Calculated properties

At the RPBE level, O at the Σ9 (114)[1-10] symmetric tilt boundary in face-centred cubic Rh (0.82 solute atoms/nm²) (remark: the same calculation in r2SCAN missed its lab check) shows a minimum segregation energy over all sites, relative to the most stable bulk Rh site (negative if bound) of -1.13 eV.